compound, symmetry, system, functional, remark, result
bixbyite In2O3, -, "In-site Os (Os_{In}), on In bonded to 6 O at 2.19 Å on average, magnetization 2 μB per cell at charge +3 and 3 μB per cell at charge +2, not the lowest-energy form at charge +2", HISS, such values missed their lab check, full width at half maximum of the emission band at 0 K for electron capture at charge +3 0.56 eV
sapphire (Al2O3), -, "O monovacancy adjacent to Al-site C (V_{O}–C_{Al}), μ_tot(q = +3) = 0 μB, μ_tot(q = +2) = 1 μB, q = +2 in a metastable atomic configuration", HISS, it has rearranged away from the named sites; one charge is never the lowest (negative U); an unsure charge correction; such values missed their lab check, full width at half maximum of the emission band at 0 K for electron capture at charge +3 0.80 eV; photoluminescence linewidth at 0 K for recombination of a valence-band hole with the defect in charge state +2 0.84 eV
baddeleyite-type HfO2, -, "O monovacancy adjacent to Hf-site Si (V_{O}–Si_{Hf}), on O bonded to 3 Hf at 2.08 Å on average, magnetization 0 μB per cell at charge -2 and 1 μB per cell at charge -3, not the lowest-energy form at charge -2", DFT-r2SCAN, it has rearranged away from the named sites; one charge is never the lowest (negative U); the host also self-traps holes; such values missed their lab check, photoluminescence linewidth at 0 K for recombination of a valence-band hole with the defect in charge state -3 0.41 eV
GaN, -, "N monovacancy adjacent to Ga-site Fe (V_{N}–Fe_{Ga}), M_tot = 5 μ_B at q = +1, M_tot = 4 μ_B at q = 0", DFT-HSE06, such values missed their lab check, full width at half maximum of the emission band at 0 K for electron capture at charge +1 0.37 eV; photoluminescence linewidth at 0 K for recombination of a valence-band hole with the defect in charge state 0 0.38 eV
AlN, -, "N monovacancy adjacent to Al-site Ge (V_{N}–Ge_{Al}), M_tot = 0 μ_B at q = +2, M_tot = 1 μ_B at q = +1", DFT-r2SCAN, such values missed their lab check, full width at half maximum of the emission band at 0 K for electron capture at charge +2 0.50 eV; photoluminescence linewidth at 0 K for recombination of a valence-band hole with the defect in charge state +1 0.48 eV
4H-SiC, -, "H in an interstitial position adjacent to Si-site vanadium, Si(k) site, total magnetization 1 μ_B (q = -1) and 2 μ_B (q = -2)", DD-r²SCAN, such values missed their lab check, full width at half maximum of the emission band at 0 K for electron capture at charge -1 0.42 eV; photoluminescence linewidth at 0 K for recombination of a valence-band hole with the defect in charge state -2 0.42 eV
anatase TiO2, -, "Ti-site Ni (Ni_{Ti}), M_tot = 1 μ_B at q = +1, M_tot = 0 μ_B at q = 0", HISS, the same atoms are lower as another defect; a lower electronic state was found; such values missed their lab check, full width at half maximum of the emission band at 0 K for electron capture at charge +1 0.58 eV
α-quartz SiO2, -, "O-site C adjacent to Si-site As (C_{O}–As_{Si}), M_tot = 0 μ_B at q = +1, M_tot = 1 μ_B at q = 0", DFT-HSE06, it has rearranged away from the named sites; the same atoms are lower as another defect; such values missed their lab check, full width at half maximum of the emission band at 0 K for electron capture at charge +1 0.67 eV; photoluminescence linewidth at 0 K for recombination of a valence-band hole with the defect in charge state 0 0.66 eV
Si, -, "substitutional S adjacent to substitutional Au (S_{Si}–Au_{Si}), M_tot = 2 μ_B at q = +1, M_tot = 1 μ_B at q = 0", DFT-r2SCAN, the spin is unsure; such values missed their lab check, photoluminescence linewidth at 0 K for recombination of a valence-band hole with the defect in charge state 0 0.11 eV
beta-Si3N4, -, "H in an interstitial position adjacent to a N monovacancy (H_{i}–V_{N}), on N bonded to 3 Si at 1.74 Å on average, magnetization 1 μB per cell at charge -1 and 0 μB per cell at charge -2, not the lowest-energy form at charge -2", HISS, one charge is never the lowest (negative U); such values missed their lab check, photoluminescence linewidth at 0 K for recombination of a valence-band hole with the defect in charge state -2 0.62 eV
hexagonal La2O3, -, "La-site Ge (Ge_{La}), μ_tot(q = 0) = 1 μB, μ_tot(q = -1) = 0 μB, q = -1 in a metastable atomic configuration", DFT-r2SCAN, one charge is never the lowest (negative U); the host also self-traps holes; such values missed their lab check, photoluminescence linewidth at 0 K for recombination of a valence-band hole with the defect in charge state -1 0.43 eV
tetragonal SrTiO3, I4/mcm, "Rh on Ti's site, net spin 1 μB at charge 0 and 0 μB at charge -1", HISS, depends on the cell's size; may include a distortion of the host itself; such values missed their lab check, full width at half maximum of the emission band at 0 K for electron capture at charge 0 0.52 eV
β-Ga2O3, -, "Ga-site Au (Au_{Ga}), Ga site, CN = 6 (O), d_avg = 2.00 Å, M = 1 μB (q = +1), 0 μB (q = 0)", DFT-HSE06, such values missed their lab check, full width at half maximum of the emission band at 0 K for electron capture at charge +1 0.58 eV
diamond (carbon), -, "Mn on a lattice site, net magnetization 1 μB (q = 0), 0 μB (q = -1)", DFT-r2SCAN, such values missed their lab check, full width at half maximum of the emission band at 0 K for electron capture at charge 0 0.14 eV; photoluminescence linewidth at 0 K for recombination of a valence-band hole with the defect in charge state -1 0.14 eV
ordered Hf0.5Zr0.5O2, "Pc, monoclinic", "Hf-site Fe (Fe_{Hf}), M_tot = 5 μ_B at q = -1, M_tot = 4 μ_B at q = -2", HISS, such values missed their lab check, full width at half maximum of the emission band at 0 K for electron capture at charge -1 0.59 eV